Relaxed structures from a DFT study of vanadium (V, which isn't a vacancy) on Hf's site in HfSiO4 (I41/amd)

They can include metastable forms and reference structures, such as a clean host or a free molecule. Learned potentials proposed many of the starting structures, and made any amorphous part.

A periodic cell (Hf29O120Si30V, net moment 1 μB), relaxed in HSE06:
180
Lattice="9.8859 3.2953 8.9375 3.2953 -9.8859 -8.9375 -3.2953 9.8859 -8.9375" pbc="T T T"
O 0.003 1.207 -15.962
Si 0.002 -0.008 -14.889
O 1.205 -3.296 -14.45
O 1.211 -0.026 -13.81
Hf 3.297 -0.003 -13.407
Si -0.003 3.283 -13.402
O 3.271 -2.084 -12.991
O 3.295 2.083 -12.994
O -0.002 2.07 -12.324
O -0.004 4.497 -12.326
Si 3.229 -3.297 -11.912
Si 3.295 3.295 -11.917
O 2.087 0.002 -11.502
O 4.511 0.005 -11.507
O -2.084 6.589 -11.505
O 2.006 -3.297 -10.841
O 4.452 -3.295 -10.839
O 2.081 3.29 -10.84
O 4.509 3.301 -10.84
Si 3.297 -6.596 -10.426
Si 3.3 0.002 -10.428
Hf -0.005 3.272 -10.425
Hf 6.595 3.318 -10.425
O 6.589 -1.204 -10.013
O -0.001 1.157 -10.015
O 6.597 1.225 -10.01
O -0.007 5.365 -10.01
O 3.297 -5.383 -9.352
O 3.3 -1.21 -9.354
O 3.301 1.214 -9.351
O 3.289 5.377 -9.351
O 3.3 -7.807 -9.347
Hf 3.269 -3.297 -8.959
Si 6.594 0.009 -8.935
Hf 3.295 3.295 -8.937
Si -0.004 6.581 -8.935
O 1.177 -3.296 -8.611
O 5.365 -3.294 -8.53
O 1.208 3.278 -8.527
O 5.382 3.312 -8.527
O 7.806 3.31 -8.527
O 5.378 -6.591 -7.86
O 1.213 -0.022 -7.863
O 5.381 0.005 -7.861
O 7.806 0.004 -7.853
O -1.216 6.586 -7.853
O 1.209 6.585 -7.861
Si 6.579 -3.293 -7.452
Hf 3.297 -0.003 -7.451
Hf 3.293 6.593 -7.451
Hf 3.293 -6.593 -7.447
Si -0.004 3.287 -7.449
Si 6.594 3.304 -7.449
O 3.269 -4.507 -7.044
O 3.27 -2.088 -7.045
O 3.297 2.082 -7.034
O 9.888 2.079 -7.033
O 3.293 4.508 -7.034
O 6.589 -4.505 -6.374
O 6.583 -2.08 -6.374
O -0.007 2.076 -6.37
O 6.591 2.088 -6.375
O -0.001 4.502 -6.375
O 6.596 4.514 -6.37
O 0.007 8.67 -6.374
Hf 6.59 -6.591 -5.958
Si 3.287 -3.298 -5.965
Hf 0.003 -0.004 -5.964
Hf 6.594 0.003 -5.952
Si 3.295 3.295 -5.958
Hf -0.004 6.587 -5.952
Hf 6.587 6.594 -5.964
O 4.504 -6.593 -5.543
O 2.088 -0.001 -5.542
O 4.514 -0.006 -5.546
O 8.68 0 -5.513
O 2.076 6.597 -5.546
O 4.502 6.591 -5.542
O 8.67 6.583 -5.542
O 2.079 -3.298 -4.884
O 4.503 -3.299 -4.892
O 8.674 -3.27 -4.872
O 2.082 3.293 -4.882
O 4.508 3.297 -4.882
O 8.678 3.27 -4.872
O 2.087 9.889 -4.892
Hf 6.588 -3.293 -4.47
Si 3.303 -0.004 -4.468
Hf -0.003 3.293 -4.465
Hf 6.593 3.297 -4.465
Si 3.286 6.594 -4.468
Si 9.885 0 -4.425
O 6.59 -5.378 -4.056
O 6.614 -1.212 -4.053
O 0.005 1.209 -4.055
O 6.613 1.214 -4.053
O -0.023 5.376 -4.053
O 6.585 5.381 -4.055
O 6.586 7.806 -4.064
O 9.887 -5.366 -3.386
O 3.309 -1.216 -3.39
O 3.312 1.208 -3.39
O 3.278 5.382 -3.39
O 3.28 7.806 -3.39
O 9.885 -1.177 -3.306
O 9.886 1.177 -3.306
Hf 3.292 -3.305 -2.979
Hf 9.884 -3.269 -2.957
Si 0.009 -0.004 -2.981
Si 6.657 0.001 -2.975
Hf 3.295 3.295 -2.979
Hf 9.887 3.269 -2.957
Si 6.581 6.594 -2.981
Hf 3.298 9.895 -2.979
O 5.374 -3.3 -2.57
O 7.798 -3.297 -2.564
O 11.971 -3.3 -2.563
O 1.213 3.289 -2.566
O 5.376 3.301 -2.566
O 7.8 3.3 -2.563
O 5.379 9.887 -2.567
O 1.225 -0.007 -1.906
O 5.433 -0.001 -1.901
O 7.879 0.001 -1.904
O 5.365 6.597 -1.906
O 7.794 6.589 -1.904
Si 6.585 -3.298 -1.491
Hf 3.317 -0.005 -1.492
V 9.886 0 -1.489
Si 6.588 3.3 -1.488
Hf 3.272 6.595 -1.492
Si 6.59 9.886 -1.489
O 9.886 -4.453 -1.078
O 3.296 -2.092 -1.075
O 9.884 -2.006 -1.075
O 9.887 2.006 -1.075
O 3.301 2.081 -1.076
O 3.289 4.509 -1.076
O 6.585 -2.086 -0.416
O 6.589 2.087 -0.415
O 6.586 4.511 -0.409
O 6.588 8.674 -0.412
O 6.592 11.097 -0.412
Si 9.885 -3.229 -0.004
Hf 0.009 -0.003 0
Hf 6.616 0.001 -0.022
Si 9.886 3.229 -0.004
Si 3.295 3.295 0
Hf 6.581 6.593 0
O 8.708 0 0.327
O 2.093 -0.004 0.409
O 4.52 -0.002 0.407
O 4.497 6.594 0.409
O 8.67 6.576 0.411
O 8.672 -3.273 1.074
O 11.097 -3.272 1.074
O 4.507 3.295 1.077
O 8.674 3.272 1.074
Si 9.886 0 1.446
Si 3.307 -0.003 1.486
Hf 6.593 3.297 1.491
Hf 6.59 9.886 1.501
O 6.615 -1.208 1.893
O 6.616 1.212 1.893
O 6.587 5.383 1.913
O 6.588 7.807 1.905
O 9.885 -1.206 2.534
O 9.886 1.206 2.534
O 3.297 1.209 2.564
Si 6.598 0.002 2.973
Si 6.588 6.598 2.986
O 5.381 3.297 3.395
O 7.806 3.303 3.395
O 7.806 0.002 4.054
O 7.798 6.615 4.066
Hf 9.885 0 4.457
Si 6.593 3.307 4.473
O 9.89 2.08 4.874
O 6.594 2.093 5.549
O 8.682 3.296 7.034

A periodic cell (Hf29O120Si30V, charge -1, net moment 2 μB), relaxed in HSE06:
180
Lattice="9.8859 3.2953 8.9375 3.2953 -9.8859 -8.9375 -3.2953 9.8859 -8.9375" pbc="T T T"
O -0.001 1.209 -15.989
Si -0.001 0.01 -14.901
O 1.211 -3.295 -14.485
O 1.213 0.008 -13.825
Hf 3.299 0.006 -13.413
Si -0.003 3.275 -13.406
O 3.296 -2.075 -13.012
O 3.312 2.082 -12.987
O -0.005 2.079 -12.304
O -0.004 4.504 -12.343
Si 3.295 -3.28 -11.927
Hf 0.002 -0.001 -11.915
Si 3.294 3.297 -11.914
O 2.085 0.006 -11.513
O 4.51 0.003 -11.513
O -2.082 6.593 -11.498
O 2.087 -3.267 -10.859
O 4.504 -3.268 -10.859
O 2.08 3.296 -10.84
O 4.507 3.301 -10.839
Si 3.293 -6.529 -10.401
Si 3.297 0.002 -10.434
Hf -0.01 3.294 -10.429
Hf 6.59 3.296 -10.426
O 6.593 -1.206 -10.017
O -0.003 1.214 -10.005
O 6.59 1.215 -10.013
O -0.003 5.375 -10.017
O 3.294 -7.789 -9.373
O 3.296 -1.193 -9.352
O 3.296 1.218 -9.361
O 3.293 -5.342 -9.307
O 3.295 5.373 -9.346
V 3.295 -3.187 -9.09
Hf 3.298 -9.858 -8.936
Si 6.59 0.001 -8.938
Hf 3.289 3.281 -8.931
Si 0.001 6.587 -8.942
O 1.262 -3.303 -8.552
O 5.329 -3.302 -8.552
O 1.202 3.294 -8.523
O 5.376 3.292 -8.522
O 7.8 3.295 -8.523
O 5.389 -6.609 -7.852
O 1.208 0.002 -7.858
O 5.381 0.004 -7.861
O 7.803 0.001 -7.861
O -1.213 6.588 -7.865
O 1.213 6.584 -7.864
Hf 3.294 -6.549 -7.454
Si 6.523 -3.298 -7.463
Hf 3.295 -0.064 -7.463
Si -0.012 3.292 -7.447
Si 6.588 3.292 -7.446
Hf 3.298 6.581 -7.445
O 3.296 -2.14 -7.079
O 3.29 2.061 -7.035
O 9.887 2.083 -7.031
O 3.29 4.493 -7.031
O 3.295 -4.652 -6.822
O 6.555 -4.507 -6.373
O 6.565 -2.086 -6.378
O -0.008 2.08 -6.37
O 6.591 2.078 -6.371
O -0.006 4.506 -6.372
O 6.578 4.5 -6.366
O 0.004 8.672 -6.383
Hf 6.577 -6.591 -5.958
Si 3.296 -3.318 -5.971
Hf 0.004 -0.005 -5.959
Hf 6.588 -0.008 -5.959
Si 3.29 3.273 -5.96
Hf 0 6.591 -5.963
Hf 6.601 6.589 -5.955
O 4.524 -6.667 -5.514
O 2.084 -0.023 -5.543
O 4.51 -0.023 -5.544
O 8.674 -0.002 -5.543
O 8.652 6.514 -5.513
O 2.084 6.589 -5.548
O 4.507 6.586 -5.544
O 8.666 -3.294 -4.883
O 2.088 -3.248 -4.866
O 4.504 -3.249 -4.866
O 2.077 3.286 -4.882
O 4.502 3.284 -4.882
O 8.673 3.301 -4.883
O 2.091 9.884 -4.889
Hf 6.576 -3.294 -4.474
Si 3.297 -0.007 -4.47
Si 9.887 0.001 -4.466
Hf -0.004 3.302 -4.457
Hf 6.587 3.295 -4.467
Si 3.295 6.589 -4.466
O 6.586 -5.377 -4.054
O 6.606 -1.213 -4.051
O 0.003 1.218 -4.051
O 6.596 1.211 -4.053
O -0.001 5.39 -4.064
O 6.584 7.804 -4.051
O 6.564 5.374 -4.042
O 9.887 -5.377 -3.394
O 3.3 -1.203 -3.376
O 9.893 -1.213 -3.393
O 3.295 1.213 -3.4
O 9.889 1.216 -3.397
O 3.287 5.375 -3.393
O 3.294 7.805 -3.397
Hf 3.296 -3.293 -2.993
Hf 9.887 -3.291 -2.976
Si 0 0.005 -2.976
Si 6.607 -0.001 -2.974
Hf 3.286 3.297 -2.977
Si 6.573 6.592 -2.972
Hf 3.299 9.882 -2.982
O 5.378 -3.299 -2.56
O 7.804 -3.301 -2.563
O 11.97 -3.264 -2.561
O 1.206 3.328 -2.561
O 5.375 3.289 -2.563
O 7.801 3.297 -2.565
O 5.379 9.893 -2.564
O 1.215 0.002 -1.904
O 5.391 0 -1.902
O 7.818 0.001 -1.895
O 5.363 6.597 -1.892
O 7.789 6.593 -1.899
Si 6.593 -3.301 -1.487
Hf 3.303 -0.001 -1.492
Hf 9.924 -0.003 -1.469
Si 6.588 3.295 -1.489
Hf 3.258 6.587 -1.469
Si 6.589 9.895 -1.487
O 9.885 -4.511 -1.075
O 3.299 -2.083 -1.073
O 9.88 -2.091 -1.076
O 3.296 2.08 -1.079
O 9.885 2.088 -1.079
O 3.299 4.5 -1.077
O 6.595 -2.087 -0.412
O 6.597 2.082 -0.413
O 6.585 4.508 -0.413
O 6.584 8.68 -0.411
O 6.591 11.108 -0.411
Si 9.885 -3.3 0.004
Hf 6.618 -0.003 0.001
Si 3.295 3.291 0.002
Si 9.885 3.294 0.003
Hf 6.565 6.595 0.003
O 2.093 0.004 0.41
O 4.523 0.001 0.411
O 8.709 -0.005 0.422
O 4.473 6.588 0.423
O 8.659 6.591 0.416
O 8.668 -3.299 1.076
O 11.086 -3.314 1.087
O 4.513 3.293 1.073
O 8.671 3.292 1.078
Si 3.307 0.001 1.484
Si 9.954 -0.004 1.475
Hf 6.589 3.295 1.491
Hf 6.589 9.894 1.489
O 6.602 -1.216 1.901
O 6.603 1.21 1.901
O 6.581 5.38 1.903
O 6.581 7.805 1.903
O 9.923 -1.212 2.566
O 3.312 1.209 2.566
O 9.911 1.21 2.56
Si 6.603 -0.003 2.977
Si 6.582 6.593 2.98
O 5.377 3.297 3.392
O 7.803 3.295 3.393
O 7.814 0 4.052
O 7.798 6.59 4.054
Hf 9.903 0.003 4.463
Si 6.589 3.296 4.468
O 9.879 2.088 4.884
O 6.59 2.083 5.544
O 8.672 3.299 7.035

A periodic cell (Hf29O120Si30V, charge -2, net moment 3 μB), relaxed in HSE06:
180
Lattice="9.8859 3.2953 8.9375 3.2953 -9.8859 -8.9375 -3.2953 9.8859 -8.9375" pbc="T T T"
O 0 1.222 -15.987
Si -0.001 0.022 -14.903
O 1.206 -3.293 -14.486
O 1.213 0.012 -13.827
Hf 3.296 -0.001 -13.409
Si -0.002 3.28 -13.406
O 3.295 -2.08 -13.044
O 3.311 2.082 -12.985
O 0 2.077 -12.312
O -0.004 4.496 -12.328
Si 3.295 -3.296 -11.964
Hf 0.005 -0.006 -11.917
Si 3.297 3.297 -11.914
O 2.087 -0.006 -11.515
O 4.506 -0.009 -11.514
O -2.083 6.592 -11.487
O 2.023 -3.295 -10.985
O 4.567 -3.296 -10.985
O 2.08 3.306 -10.845
O 4.513 3.31 -10.843
Si 3.294 -6.587 -10.42
Si 3.296 -0.005 -10.42
Hf -0.004 3.292 -10.433
Hf 6.59 3.295 -10.427
O 6.602 -1.2 -10.023
O 0.002 1.214 -10.006
O 6.584 1.217 -10.011
O -0.004 5.374 -10.013
O 3.294 -7.839 -9.392
O 3.297 1.248 -9.392
O 3.295 -5.419 -9.325
O 3.294 -1.173 -9.325
O 3.299 5.374 -9.344
V 3.293 -3.296 -9.243
Hf 3.297 -9.869 -8.932
Si 6.589 0.002 -8.938
Hf 3.294 3.277 -8.932
Si 0 6.59 -8.944
O 1.179 -3.298 -8.557
O 5.412 -3.294 -8.557
O 1.208 3.291 -8.528
O 5.38 3.296 -8.522
O 7.801 3.293 -8.522
O 5.39 0.013 -7.851
O 7.807 -0.001 -7.867
O -1.214 6.593 -7.868
O 1.214 6.587 -7.868
O 5.391 -6.602 -7.85
O 1.2 0.01 -7.85
Hf 3.295 -6.516 -7.463
Si 6.571 -3.295 -7.459
Hf 3.295 -0.076 -7.463
Si -0.006 3.287 -7.455
Si 6.59 3.295 -7.445
Hf 3.3 6.583 -7.444
O 3.295 2.072 -7.05
O 9.885 2.089 -7.027
O 3.296 4.5 -7.027
O 3.294 -4.609 -6.843
O 3.296 -1.983 -6.843
O 6.583 -4.505 -6.364
O 6.585 -2.085 -6.363
O -0.013 2.081 -6.373
O 6.603 2.084 -6.369
O -0.002 4.505 -6.391
O 6.578 4.506 -6.369
O 0.002 8.675 -6.391
Hf 6.579 -6.585 -5.956
Si 3.295 -3.296 -5.952
Hf 0.012 -0.007 -5.956
Hf 6.581 -0.005 -5.956
Si 3.296 3.272 -5.966
Hf 0 6.59 -5.972
Hf 6.599 6.594 -5.956
O 8.671 0 -5.556
O 4.51 6.59 -5.556
O 4.524 -6.645 -5.514
O 2.066 0.053 -5.514
O 4.528 0.055 -5.513
O 8.653 6.535 -5.513
O 2.089 6.587 -5.548
O 8.671 -3.304 -4.886
O 2.082 3.282 -4.89
O 4.509 3.274 -4.887
O 8.672 3.316 -4.887
O 2.084 9.885 -4.886
O 2.082 -3.296 -4.839
O 4.508 -3.296 -4.839
Hf 6.575 -3.295 -4.471
Si 3.297 0.014 -4.468
Si 9.877 0.002 -4.468
Hf -0.001 3.295 -4.471
Hf 6.59 3.295 -4.468
Si 3.304 6.588 -4.468
O 6.592 -5.378 -4.053
O 0 5.375 -4.107
O 6.603 -1.212 -4.047
O -0.016 1.213 -4.048
O 6.617 1.216 -4.046
O 6.564 5.373 -4.046
O 6.578 7.801 -4.047
O 9.891 -5.378 -3.394
O 3.299 -1.202 -3.391
O 9.856 -1.223 -3.412
O 3.295 1.217 -3.375
O 9.856 1.225 -3.413
O 3.325 5.364 -3.413
O 3.325 7.812 -3.412
Hf 3.295 -3.296 -2.992
Hf 9.887 -3.287 -2.982
Si 6.61 0.001 -2.972
Hf 3.29 3.301 -2.979
Si 6.57 6.588 -2.972
Hf 3.294 9.877 -2.982
O 7.803 -3.306 -2.563
O 11.97 -3.288 -2.577
O 1.208 3.3 -2.577
O 5.379 3.285 -2.565
O 7.802 3.305 -2.565
O 5.377 9.895 -2.563
O 5.378 -3.298 -2.55
O 1.214 -0.012 -1.908
O 5.387 0.002 -1.907
O 7.814 -0.002 -1.888
O 5.367 6.592 -1.888
O 7.794 6.588 -1.907
Si 6.595 -3.302 -1.484
Hf 3.299 0.002 -1.496
Hf 9.931 -0.001 -1.46
Si 6.59 3.295 -1.49
Hf 3.25 6.59 -1.46
Si 6.586 9.892 -1.484
O 9.892 -4.514 -1.074
O 3.299 -2.08 -1.075
O 9.874 -2.096 -1.085
O 3.293 2.08 -1.069
O 9.874 2.093 -1.084
O 3.307 4.496 -1.084
O 6.593 -2.087 -0.411
O 6.591 2.083 -0.414
O 6.59 4.506 -0.414
O 6.588 8.677 -0.411
O 6.587 11.102 -0.407
Si 9.887 -3.298 0
Hf 6.604 -0.003 -0.002
Si 3.296 3.296 0.003
Si 9.885 3.293 0.003
Hf 6.577 6.592 -0.002
O 2.087 0.003 0.409
O 4.512 0.005 0.407
O 8.644 -0.001 0.448
O 4.537 6.591 0.448
O 8.668 6.584 0.407
O 8.669 -3.296 1.07
O 11.086 -3.309 1.086
O 4.514 3.3 1.074
O 8.667 3.289 1.073
Si 3.301 0.007 1.483
Si 9.905 -0.002 1.479
Hf 6.59 3.295 1.492
Hf 6.586 9.892 1.493
O 6.582 -1.217 1.907
O 6.58 1.214 1.906
O 6.601 5.375 1.906
O 6.599 7.806 1.907
O 9.892 -1.211 2.574
O 3.308 1.213 2.565
O 9.893 1.208 2.573
Si 6.593 -0.001 2.978
Si 6.588 6.591 2.978
O 5.378 3.299 3.394
O 7.803 3.29 3.394
O 7.805 0.007 4.051
O 7.802 6.591 4.051
Hf 9.901 -0.001 4.466
Si 6.59 3.295 4.468
O 9.884 2.082 4.884
O 6.586 2.082 5.543
Si 9.884 3.293 5.961
O 8.668 3.279 7.032

A periodic cell (Hf29O120Si30V, net moment 1 μB), relaxed in DD-r2SCAN (26.9% exact exchange):
180
Lattice="9.8282 3.2761 8.9057 3.2761 -9.8282 -8.9057 -3.2761 9.8282 -8.9057" pbc="T T T"
O 0.003 1.202 -15.901
Si 0.002 -0.008 -14.836
O 1.2 -3.277 -14.395
O 1.206 -0.026 -13.765
Hf 3.277 -0.003 -13.359
Si -0.004 3.264 -13.354
O 3.251 -2.07 -12.94
O 3.275 2.069 -12.943
O -0.002 2.055 -12.284
O -0.005 4.472 -12.286
Si 3.207 -3.277 -11.869
Si 3.275 3.276 -11.874
O 2.072 0.001 -11.456
O 4.486 0.005 -11.462
O -2.071 6.55 -11.459
O 1.988 -3.278 -10.808
O 4.426 -3.276 -10.804
O 2.067 3.27 -10.805
O 4.484 3.282 -10.805
Si 3.278 -6.557 -10.388
Si 3.28 0.002 -10.391
Hf -0.006 3.252 -10.387
Hf 6.557 3.3 -10.387
O 6.55 -1.198 -9.973
O -0.001 1.15 -9.975
O 6.558 1.221 -9.97
O -0.007 5.331 -9.97
O 3.28 -7.763 -9.317
O 3.277 -5.349 -9.323
O 3.28 -1.205 -9.324
O 3.281 1.208 -9.321
O 3.27 5.344 -9.321
Hf 3.249 -3.278 -8.926
Si 6.555 0.01 -8.904
Hf 3.276 3.276 -8.905
Si -0.004 6.542 -8.904
O 1.172 -3.277 -8.574
O 5.331 -3.275 -8.495
O 1.202 3.258 -8.492
O 5.349 3.293 -8.492
O 7.762 3.291 -8.492
O 5.344 -6.552 -7.836
O 1.208 -0.024 -7.839
O 5.347 0.005 -7.837
O 7.761 0.004 -7.829
O -1.21 6.548 -7.829
O 1.204 6.546 -7.837
Hf 3.273 -6.554 -7.42
Si 6.539 -3.273 -7.425
Hf 3.278 -0.003 -7.424
Si -0.005 3.267 -7.422
Si 6.556 3.285 -7.422
Hf 3.273 6.554 -7.424
O 3.25 -4.483 -7.014
O 3.251 -2.074 -7.015
O 3.278 2.068 -7.005
O 9.83 2.065 -7.004
O 3.273 4.483 -7.005
O 6.55 -4.48 -6.355
O 6.544 -2.066 -6.355
O -0.007 2.062 -6.351
O 6.552 2.074 -6.356
O -0.001 4.477 -6.356
O 6.558 4.49 -6.351
O 0.007 8.618 -6.355
Hf 6.552 -6.552 -5.937
Si 3.268 -3.279 -5.943
Hf 0.003 -0.005 -5.943
Hf 6.556 0.003 -5.931
Si 3.275 3.276 -5.937
Hf -0.005 6.549 -5.931
Hf 6.548 6.556 -5.943
O 4.48 -6.554 -5.519
O 2.074 -0.001 -5.517
O 4.489 -0.007 -5.522
O 8.627 0 -5.489
O 8.617 6.544 -5.518
O 2.062 6.558 -5.522
O 4.477 6.553 -5.517
O 2.065 -3.279 -4.869
O 4.478 -3.28 -4.878
O 8.621 -3.251 -4.859
O 2.068 3.274 -4.868
O 4.483 3.278 -4.868
O 8.625 3.251 -4.859
O 2.073 9.832 -4.878
Hf 6.55 -3.274 -4.453
Si 3.285 -0.004 -4.451
Si 3.266 6.556 -4.451
Si 9.828 0 -4.41
Hf -0.003 3.273 -4.449
Hf 6.554 3.278 -4.449
O 6.552 -5.345 -4.037
O 6.576 -1.206 -4.034
O 0.005 1.204 -4.036
O 6.575 1.208 -4.034
O -0.024 5.343 -4.034
O 6.546 5.347 -4.036
O 6.547 7.762 -4.045
O 9.829 -5.332 -3.379
O 3.291 -1.211 -3.381
O 3.293 1.202 -3.381
O 3.258 5.349 -3.381
O 3.26 7.763 -3.381
O 9.827 -1.172 -3.299
O 9.828 1.172 -3.299
Hf 3.273 -3.286 -2.968
Si 0.01 -0.004 -2.97
Si 6.62 0.001 -2.963
Hf 3.275 3.276 -2.968
Si 6.541 6.556 -2.97
Hf 3.278 9.838 -2.968
Hf 9.826 -3.249 -2.948
Hf 9.829 3.249 -2.948
O 5.341 -3.281 -2.556
O 7.755 -3.277 -2.55
O 1.208 3.27 -2.552
O 5.343 3.282 -2.552
O 5.345 9.83 -2.554
O 11.899 -3.28 -2.549
O 7.756 3.28 -2.549
O 1.22 -0.007 -1.903
O 5.401 -0.001 -1.898
O 7.839 0.001 -1.902
O 5.331 6.559 -1.903
O 7.75 6.55 -1.9
Si 6.547 -3.278 -1.485
Hf 3.3 -0.005 -1.487
V 9.828 0 -1.484
Si 6.55 3.28 -1.483
Hf 3.251 6.557 -1.487
Si 6.552 9.828 -1.484
O 9.828 -4.427 -1.07
O 3.277 -2.078 -1.067
O 9.826 -1.989 -1.065
O 9.829 1.988 -1.065
O 3.281 2.067 -1.068
O 3.27 4.484 -1.068
O 6.547 -2.071 -0.418
O 6.55 2.073 -0.417
O 6.547 4.486 -0.412
O 6.55 8.622 -0.414
O 6.553 11.034 -0.414
Si 9.827 -3.208 -0.004
Hf 0.01 -0.003 0
Hf 6.579 0.001 -0.02
Si 9.829 3.208 -0.004
Si 3.275 3.276 0
Hf 6.541 6.555 0
O 8.655 0 0.331
O 2.08 -0.004 0.412
O 4.496 -0.002 0.411
O 8.617 6.537 0.414
O 4.471 6.556 0.412
O 8.619 -3.253 1.066
O 11.034 -3.252 1.066
O 4.483 3.276 1.07
O 8.622 3.251 1.066
Si 9.828 0 1.442
Si 3.288 -0.003 1.481
Hf 6.554 3.278 1.485
Hf 6.552 9.828 1.496
O 6.576 -1.202 1.891
O 6.577 1.206 1.891
O 6.548 5.349 1.91
O 6.549 7.762 1.902
O 9.827 -1.201 2.522
O 9.828 1.2 2.522
O 3.277 1.204 2.551
Si 6.559 0.002 2.963
Si 6.549 6.56 2.975
O 5.347 3.278 3.387
O 7.762 3.284 3.387
O 7.762 0.002 4.036
O 7.754 6.577 4.047
Hf 9.828 0 4.442
Si 6.555 3.288 4.457
O 9.832 2.066 4.861
O 6.556 2.08 5.526
O 8.63 3.277 7.005

A periodic cell (Hf29O120Si30V, charge -1, net moment 2 μB), relaxed in DD-r2SCAN (26.9% exact exchange):
180
Lattice="9.8282 3.2761 8.9057 3.2761 -9.8282 -8.9057 -3.2761 9.8282 -8.9057" pbc="T T T"
O 0 1.205 -15.929
Si -0.001 0.011 -14.849
O 1.206 -3.276 -14.43
O 1.208 0.01 -13.78
Hf 3.28 0.006 -13.366
Si -0.003 3.256 -13.359
O 3.276 -2.061 -12.963
O 3.293 2.069 -12.937
O -0.005 2.066 -12.266
O -0.005 4.48 -12.304
Si 3.276 -3.261 -11.884
Hf 0.002 -0.001 -11.874
Si 3.275 3.278 -11.872
O 2.071 0.005 -11.468
O 4.485 0.003 -11.469
O -2.068 6.555 -11.453
O 2.071 -3.248 -10.827
O 4.481 -3.248 -10.827
O 2.066 3.277 -10.806
O 4.483 3.282 -10.805
Si 3.274 -6.489 -10.365
Si 3.278 0.001 -10.396
Hf -0.01 3.275 -10.392
Hf 6.551 3.276 -10.389
O 6.554 -1.201 -9.978
O -0.003 1.209 -9.966
O 6.552 1.21 -9.974
O -0.003 5.342 -9.978
O 3.275 -7.743 -9.344
O 3.274 -5.307 -9.279
O 3.277 -1.188 -9.323
O 3.277 1.212 -9.333
O 3.275 5.34 -9.318
V 3.276 -3.173 -9.049
Hf 3.279 -9.8 -8.905
Si 6.552 0.001 -8.907
Hf 3.27 3.262 -8.9
Si 0.001 6.549 -8.91
O 1.258 -3.287 -8.516
O 5.294 -3.287 -8.516
O 1.196 3.275 -8.489
O 5.343 3.273 -8.488
O 7.756 3.276 -8.489
O 5.356 -6.57 -7.829
O 1.203 0.003 -7.834
O 5.348 0.005 -7.837
O 7.759 0.001 -7.838
O -1.207 6.55 -7.842
O 1.208 6.546 -7.841
Hf 3.275 -6.512 -7.429
Si 6.484 -3.28 -7.437
Hf 3.276 -0.061 -7.437
Si -0.012 3.273 -7.421
Si 6.55 3.273 -7.42
Hf 3.279 6.543 -7.419
O 3.277 -2.121 -7.048
O 3.271 2.047 -7.007
O 9.829 2.071 -7.002
O 3.271 4.469 -7.002
O 3.276 -4.619 -6.802
O 6.517 -4.482 -6.354
O 6.526 -2.072 -6.361
O -0.008 2.067 -6.352
O 6.553 2.064 -6.352
O -0.006 4.482 -6.354
O 0.005 8.62 -6.365
O 6.54 4.476 -6.348
Hf 6.539 -6.552 -5.937
Si 3.277 -3.295 -5.949
Hf 0.004 -0.004 -5.938
Hf 6.55 -0.007 -5.938
Si 3.271 3.254 -5.94
Hf 0 6.553 -5.942
Hf 6.561 6.551 -5.934
O 4.498 -6.626 -5.492
O 2.07 -0.021 -5.52
O 4.485 -0.021 -5.52
O 8.621 -0.002 -5.521
O 4.483 6.548 -5.521
O 8.601 6.478 -5.492
O 2.071 6.551 -5.524
O 8.614 -3.274 -4.87
O 2.074 -3.229 -4.853
O 4.479 -3.23 -4.853
O 2.063 3.267 -4.87
O 4.478 3.265 -4.869
O 8.621 3.283 -4.871
O 2.078 9.826 -4.876
Hf 6.538 -3.275 -4.459
Si 3.278 -0.006 -4.454
Si 9.829 0.001 -4.451
Hf 6.549 3.276 -4.452
Si 3.276 6.551 -4.451
Hf -0.004 3.283 -4.442
O 6.548 -5.344 -4.036
O 6.568 -1.207 -4.033
O 0.002 1.213 -4.033
O 6.559 1.206 -4.035
O 6.525 5.341 -4.024
O 0 5.357 -4.047
O 6.546 7.76 -4.033
O 9.83 -5.343 -3.386
O 3.281 -1.197 -3.368
O 9.834 -1.207 -3.386
O 3.276 1.209 -3.392
O 9.83 1.212 -3.39
O 3.27 5.343 -3.386
O 3.276 7.762 -3.39
Hf 3.277 -3.273 -2.982
Hf 9.83 -3.272 -2.966
Si 0.001 0.006 -2.966
Si 6.569 0 -2.964
Hf 3.267 3.278 -2.967
Si 6.534 6.554 -2.962
Hf 3.28 9.824 -2.972
O 7.76 -3.282 -2.551
O 5.342 3.269 -2.551
O 7.757 3.279 -2.552
O 5.346 9.836 -2.552
O 5.345 -3.28 -2.547
O 11.899 -3.243 -2.548
O 1.201 3.31 -2.548
O 1.21 0.003 -1.901
O 5.359 0 -1.899
O 7.775 0.001 -1.893
O 5.329 6.559 -1.89
O 7.745 6.555 -1.897
Si 6.555 -3.282 -1.482
Hf 3.285 -0.001 -1.487
Hf 9.867 -0.003 -1.465
Si 6.55 3.276 -1.484
Hf 3.238 6.549 -1.465
Si 6.551 9.838 -1.482
O 9.828 -4.487 -1.068
O 3.28 -2.069 -1.066
O 9.822 -2.077 -1.069
O 3.277 2.066 -1.071
O 9.828 2.074 -1.071
O 3.28 4.475 -1.07
O 6.557 -2.073 -0.415
O 6.559 2.069 -0.416
O 6.547 4.484 -0.416
O 6.546 8.628 -0.414
O 6.553 11.046 -0.414
Si 9.827 -3.28 0.003
Hf 6.58 -0.003 0.001
Si 3.276 3.272 0.001
Si 9.827 3.275 0.002
Hf 6.525 6.557 0.002
O 2.079 0.004 0.412
O 4.499 0.001 0.413
O 8.658 -0.004 0.424
O 4.448 6.55 0.425
O 8.607 6.553 0.418
O 8.616 -3.279 1.067
O 11.024 -3.294 1.078
O 4.489 3.275 1.064
O 8.619 3.273 1.069
Si 3.289 0.002 1.478
Si 9.897 -0.004 1.47
Hf 6.55 3.276 1.485
Hf 6.551 9.837 1.483
O 6.564 -1.21 1.898
O 6.565 1.205 1.897
O 6.543 5.347 1.9
O 6.543 7.761 1.899
O 9.854 1.204 2.546
O 9.864 -1.207 2.553
O 3.293 1.204 2.552
Si 6.565 -0.003 2.965
Si 6.543 6.555 2.968
O 5.344 3.278 3.383
O 7.759 3.277 3.385
O 7.77 0.001 4.033
O 7.754 6.552 4.035
Hf 9.845 0.003 4.447
Si 6.551 3.277 4.452
O 9.822 2.075 4.87
O 6.552 2.07 5.519
O 8.62 3.281 7.005
